Calculated properties

crystal, symmetry, case, method, remark, result
"1,3-dimethylimidazol-2-ylidene adsorbed on dried amorphous SiO2, with strained, exposed Si and 1.4 free OH per nm²", -, "adsorbed as the whole molecule, 0.69 per square nanometre", rev-vdW-DF2//r²SCAN+rVV10, "the same calculation in r2SCAN+rVV10 missed its lab check; one small patch, and a learned potential made the glass; the surface is metastable, as it has a lower form", E_ads (negative for stable adsorption) -2.75 eV
gaseous [GaH3]2, -, name: gallium trihydride dimer, CCSD(T)//ωB97X-D3(BJ), not checked against measurements, "ionization energy (adiabatic, cation in loosely held pieces) 9.05 eV; adiabatic EA with rearrangement of the anion 0.65 eV; vertical photodetachment energy of the anion in its rearranged form 2.98 eV"
alpha-As2Te3, C2/m, "Zr on As's site, on the 4i site with 6 Te neighbours at a mean 2.87 Å, with the pure elements as reservoirs", hybrid DFT (HSE06), a hybrid suits this metal reservoir poorly; not checked against measurements, formation energy ΔEf with the Fermi level at the center of the bandgap -2.84 eV; equilibrium charge state for a mid-gap Fermi level 1 e; defect formation energy of the +1 charge state for EF at the valence band edge -3.22 eV; defect formation energy of the -3 charge state for EF at the valence band edge -0.51 eV
Sb adatom on free-standing monolayer 2H-MoTe₂, -, -, dielectric-dependent range-separated hybrid r²SCAN, such values missed their lab check, transition level ε(1+/0) measured from the VBM 0.56 eV; donor ionization energy (1+/0) 1.34 eV; (+1/0) charge transition level relative to the vacuum level -4.84 eV; acceptor ionization energy (0/1-) 1.61 eV; transition level ε(0/1-) measured down from the CBM 0.30 eV; (0/-1) charge transition level relative to the vacuum level -3.79 eV
rutile-phase TiO₂ containing 1 Sb in place of Ti and 1 N in place of O per 8 formula units, -, "stress-free Imm2 phase, lowest-energy configuration sampled, parent rutile axes ordered a ≤ b", r²SCAN+rVV10, not checked against measurements; functionals disagree on how polar it is; undoped rutile TiO2 comes out much too soft; includes local shifts around the defects, mean polar off-centring of titanium along the a axis 0.006 Å; average polar shift of Ti in the b direction 0.006 Å; mean Ti polar displacement ⟨uc⟩ 0.000 Å; ionic polarisation using formal charges 1.2 μC/cm²
the gas-phase dissociation ReO2Cl⁻ → ReOCl + O⁻, -, -, ωB97M-V//ωB97X-D3(BJ), not checked against measurements, E_diss at 0 K 7.65 eV
amorphous HfO2 with 6.7 OH per nm², -, "reaction [C6H5N]H* + Hf(NMe2)4 → [C6H5N]Hf(NMe2)3* + HNMe2 (Hf(NMe2)4 = tetrakis(dimethylamido)hafnium) at a full inhibitor layer of aniline (bound by aniline + OH* → C6H6N* + H2O; 4.2 per nm²), less one molecule per cell,, 1.19 nm² cell, gas at 10 Pa", transition-state theory on rev-vdW-DF2//r²SCAN+rVV10, not checked against measurements; one patch of a glass that a learned potential made; with estimated vibrations, "log10 of the first-order rate constant for reaction of the adsorbed species, in s⁻¹, at 250 °C -2.5"
bare Cu(100) surface, -, "etch step HBr(g) → Br (on 4 Cu) + H (on 2 Cu) (HBr breaking its H-Br bond), 1.01 nm² surface cell", RPBE//r²SCAN+rVV10, not checked against measurements, reaction energy referenced to the separated reactants -1.08 eV
aluminum-doped Si₃Ge (P-4m2) containing 3.8×10²⁰ cm⁻³ of substitutional Al_Ge (3.12% of that sublattice), -, "ordered alloy supercell, periodic charge-neutral doping, pristine r2SCAN lattice constants, SOC not included", LAK on r²SCAN geometries, the same calculation in HSE06 missed its lab check, calculated Eg(charged) − Eg(neutral) for the undoped host with as many holes in jellium 0.007 eV; optical mass of the pristine host at the same hole density with compensating jellium 0.340 m₀; unscreened plasma energy of the undoped host at the same hole concentration with a jellium background 1.24 eV
m-ZrO₂(001) on a-SiO₂, -, O atom (bonded to 3 Zr at 2.05 to 2.10 Å; 5.9 Å into the monoclinic ZrO2 from the interface) in a stack, HSE06 ΔSCF, atoms' shifts narrowly missed their lab check; one small model of the interface, O 1s binding energy shift with respect to the average peak position within the monoclinic ZrO₂ -0.08 eV
amorphous ternary oxide containing indium and gallium in a mole ratio of 3 to 1, -, "In atom (bonded to 6 O; 3.88 Å from the defect) at interstitial H (charge -1; as a hydroxyl; nearest metals In at 2.6 Å, In at 2.6 Å, In at 2.6 Å, In at 2.8 Å and In at 3.1 Å)", LAK on r²SCAN geometries, "such values missed their lab check, which had only other elements; a learned potential made the glass; it may ionize in a larger cell; metals trap two of the electrons, and in HSE06 such forms are almost never as stable as charge +1; includes a lasting rearrangement of the glass", ¹¹⁵In quadrupolar coupling constant C_Q -74 MHz
"sphalerite-type GaN with Zn and Mo occupying 6.25% and 2.08% of the cation sublattice, respectively", -, "fully relaxed Ga₄₄Zn₃MoN₄₈ supercell, one special quasi-random structure", r²SCAN+rVV10, -, "mean Ga charge state from Bader partitioning, positive for electron loss 1.65 e; mean Zn charge state from Bader partitioning, positive for electron loss 1.10 e; mean Mo charge state from Bader partitioning, positive for electron loss 2.25 e; mean N charge state from Bader partitioning, positive for electron loss -1.63 e"
OH-terminated amorphous Al₂O₃ (7.2 OH nm⁻²), -, "reaction O-H* + MoCl5 → O-MoCl4* + HCl at a full inhibitor layer of dichlorodimethylsilane (bound by SiMe2Cl2 + H* → SiC2H6Cl* + HCl; 3.6 per nm²), lateral cell area 1.11 nm², under 10 Pa of gas", transition-state theory on rev-vdW-DF2//r²SCAN+rVV10, "not checked against measurements; from a constrained structure, not a true saddle; one patch of a glass that a learned potential made; the slab has a lower form; with estimated vibrations", "log10 of the first-order rate constant for reaction of the adsorbed species, in s⁻¹, at 400 °C -24.9"
reaction Ir(EtCp)(chd)* + O* → Ir(EtCp)* + cyclo[CH(O)CHCH2CH2CHCH]* on Ir(111), -, "chd: 1,3-cyclohexadiene", rev-vdW-DF2, this method puts whole depositions too far uphill, "surface reaction energy ΔE, each adsorbate in its own cell -2.53 eV"
"OH/H-terminated Si(100)-(2×1) (one of each per dimer, all OH on the same side of the dimer row)", -, "MoO2Cl2 adsorbed on a full inhibitor layer of (dimethylamino)trimethylsilane (bound by SiMe3(NMe2) + H* → SiC3H9* + C2H7N; 3.4 per nm²), lateral cell area 1.18 nm², under 10 Pa of gas", transition-state theory on rev-vdW-DF2//r²SCAN+rVV10, not checked against measurements; with estimated vibrations, "log₁₀ of the equilibrium fractional surface coverage of the undissociated molecule at 400 °C, reactions excluded -11.2"
a free-standing (110) film of 4 cation layers cut from rutile (P42/mnm) TiO2, -, "2×1 cell, with 4 H2O taken up on each face per 38 Å² cell", r²SCAN+rVV10, not checked against measurements, "vertical distance from cation layer 1 to cation layer 2, counted from the surface and averaged over the upper and lower faces 3.241 Å; vertical distance from cation layer 2 to cation layer 3, counted from the surface and averaged over the upper and lower faces 3.260 Å"